Calculated properties

DFT (r2SCAN) predicts that an In-site vacancy complexed with a Si-for-Ga substitution in InGaZnO₄ (indium gallium zinc oxide) (P2/m, monoclinic) (Ga and Zn ordered in rows, charge -2, C1 symmetry, atom: the defect's Si, with 4 O as neighbours) has a highest local vibrational mode (LVM) frequency with only this atom allowed to move of 638 1/cm, a middle principal Einstein frequency of the atom with the rest of the lattice held fixed of 631 1/cm and a lowest principal Einstein frequency of the atom with the rest of the lattice held fixed of 587 1/cm. DFT (r2SCAN) predicts that S on Si's site next to interstitial N in diamond cubic Si (Fd-3m) (charge +1, Cs symmetry, atom: the defect's N, with 3 Si as neighbours) has a highest local vibrational mode (LVM) frequency with only this atom allowed to move of 954 1/cm, a middle principal Einstein frequency of the atom with the rest of the lattice held fixed of 580 1/cm and a lowest principal Einstein frequency of the atom with the rest of the lattice held fixed of 250 1/cm. DFT (r2SCAN) gives an interstitial Li atom complexed with a C-for-Si substitution in low quartz (silicon(IV) oxide) (charge 0, C1 symmetry, atom: the defect's C, with 3 O as neighbours) a highest local vibrational mode (LVM) frequency with only this atom allowed to move of 1070 1/cm, a middle principal Einstein frequency of the atom with the rest of the lattice held fixed of 930 1/cm and a lowest principal Einstein frequency of the atom with the rest of the lattice held fixed of 708 1/cm. DFT (r2SCAN) predicts that an interstitial O atom complexed with a B-for-C substitution in 4H-carborundum (4H polytype, charge +1, Cs symmetry, atom: the defect's O, with 1 B and 2 Si as neighbours) has a highest local vibrational mode (LVM) frequency with only this atom allowed to move of 834 1/cm, a middle principal Einstein frequency of the atom with the rest of the lattice held fixed of 629 1/cm and a lowest principal Einstein frequency of the atom with the rest of the lattice held fixed of 305 1/cm. DFT (r2SCAN) predicts that a Ta-for-Hf substitution complexed with a C-for-O substitution in monoclinic hafnium(IV) oxide (charge -1, at a 4-fold site of O, C1 symmetry, atom: the defect's C, with 1 Ta, 3 Hf and 3 O as neighbours) has a highest local vibrational mode (LVM) frequency with only this atom allowed to move of 867 1/cm, a middle principal Einstein frequency of the atom with the rest of the lattice held fixed of 641 1/cm and a lowest principal Einstein frequency of the atom with the rest of the lattice held fixed of 601 1/cm. DFT (r2SCAN) gives a N-for-P substitution in InP (indium monophosphide) (charge 0, Td symmetry, atom: the defect's N, with 4 In as neighbours) a highest local vibrational mode (LVM) frequency with only this atom allowed to move of 425 1/cm, a middle principal Einstein frequency of the atom with the rest of the lattice held fixed of 425 1/cm and a lowest principal Einstein frequency of the atom with the rest of the lattice held fixed of 425 1/cm. DFT (r2SCAN) predicts that an interstitial H atom complexed with a F-for-O substitution in HfZrO₄ (hafnium zirconate) (Pc, monoclinic) (polar orthorhombic phase, Hf and Zr in alternate (001) planes, charge -2, at a 3-fold site of O, C1 symmetry, atom: the defect's H, with 2 Zr, 1 Hf, 3 O and 1 F as neighbours) has a highest local vibrational mode (LVM) frequency with only this atom allowed to move of 1697 1/cm, a middle principal Einstein frequency of the atom with the rest of the lattice held fixed of 1274 1/cm and a lowest principal Einstein frequency of the atom with the rest of the lattice held fixed of 809 1/cm. DFT (r2SCAN) predicts that interstitial H next to interstitial H in θ-Al2O3 (C2/m) (charge 0, Cs symmetry, atom: the other of the defect's two H, with 1 H and 2 Al as neighbours) has a highest local vibrational mode (LVM) frequency with only this atom allowed to move of 3190 1/cm, a middle principal Einstein frequency of the atom with the rest of the lattice held fixed of 1054 1/cm and a lowest principal Einstein frequency of the atom with the rest of the lattice held fixed of 936 1/cm. DFT (r2SCAN) predicts that an interstitial H atom complexed with an Al-for-Ga substitution in monoclinic gallium sesquioxide (charge +1, at a 6-fold site of Ga, Cs symmetry, atom: the defect's Al, with 6 O as neighbours) has a highest local vibrational mode (LVM) frequency with only this atom allowed to move of 438 1/cm, a middle principal Einstein frequency of the atom with the rest of the lattice held fixed of 423 1/cm and a lowest principal Einstein frequency of the atom with the rest of the lattice held fixed of 400 1/cm. DFT (r2SCAN) predicts that a Si-for-Zr substitution complexed with a C-for-O substitution in monoclinic zirconium(IV) oxide (charge +4, at a 3-fold site of O, C1 symmetry, atom: the defect's C, with 2 O and 1 Si as neighbours) has a highest local vibrational mode (LVM) frequency with only this atom allowed to move of 1255 1/cm, a middle principal Einstein frequency of the atom with the rest of the lattice held fixed of 1149 1/cm and a lowest principal Einstein frequency of the atom with the rest of the lattice held fixed of 609 1/cm. DFT (r2SCAN) predicts that an interstitial H atom complexed with a N-site vacancy in β-trisilicon tetranitride (charge +2, Cs symmetry, atom: the defect's H, with 2 Si as neighbours) has a highest local vibrational mode (LVM) frequency with only this atom allowed to move of 1119 1/cm, a middle principal Einstein frequency of the atom with the rest of the lattice held fixed of 1085 1/cm and a lowest principal Einstein frequency of the atom with the rest of the lattice held fixed of 903 1/cm. DFT (r2SCAN) predicts that a C-for-N substitution complexed with a C-for-B substitution in hexagonal boron nitride (at the measured lattice, charge +1, C2v symmetry, atom: the defect's C nearest to C, with 1 C and 2 B as neighbours) has a highest local vibrational mode (LVM) frequency with only this atom allowed to move of 1121 1/cm, a middle principal Einstein frequency of the atom with the rest of the lattice held fixed of 1096 1/cm and a lowest principal Einstein frequency of the atom with the rest of the lattice held fixed of 477 1/cm. RPBE at r2SCAN's lattice gives Mg on C's site next to N on C's site in C (Fd-3m) (charge +1, C3v symmetry, atom: the defect's N, with 3 C and 1 Mg as neighbours) a highest local vibrational mode (LVM) frequency with only this atom allowed to move of 948 1/cm. DFT (r2SCAN) gives an interstitial H atom complexed with an interstitial H atom in hexagonal lanthanum sesquioxide (P3̄m1, trigonal) (charge +2, at a 4-fold site of O, C1 but nearly Cs symmetry, atom: the other of the defect's two H, with 1 O and 3 La as neighbours) a highest local vibrational mode (LVM) frequency with only this atom allowed to move of 3054 1/cm, a middle principal Einstein frequency of the atom with the rest of the lattice held fixed of 1167 1/cm and a lowest principal Einstein frequency of the atom with the rest of the lattice held fixed of 958 1/cm. DFT (r2SCAN) predicts that an interstitial H atom complexed with a Na-for-Zn substitution in ZnO (zinc monoxide) (charge 0, Cs symmetry, atom: the defect's H, with 1 O as neighbours) has a highest local vibrational mode (LVM) frequency with only this atom allowed to move of 3471 1/cm, a middle principal Einstein frequency of the atom with the rest of the lattice held fixed of 869 1/cm and a lowest principal Einstein frequency of the atom with the rest of the lattice held fixed of 819 1/cm. DFT (r2SCAN) gives interstitial P in zinc-blende GaP (F-43m) (charge +1, Cs symmetry, atom: the defect's P, with 2 P and 1 Ga as neighbours) (remark: further local modes may be missing) a highest local vibrational mode (LVM) frequency with only this atom allowed to move of 371 1/cm, a middle principal Einstein frequency of the atom with the rest of the lattice held fixed of 368 1/cm and a lowest principal Einstein frequency of the atom with the rest of the lattice held fixed of 276 1/cm.